Simulation summary

ruthenium oxide RuO2 [Fm-3m, #225], at 3 gigapascals by GFN1-xTB (tight binding) -> enthalpy relative to the rutile structure 342.6 meV/atom